Calculated properties

| crystal | space group | method | max. long-lived d moment (PM state) [μ_B] | largest unscreened (instantaneous) d-shell local moment [μ_B] | QP mass enhancement |
|---|---|---|---|---|---|
| Ti5C4O | Immm | PBEsol+DMFT | 0.073 | 1.509 | 1.112 |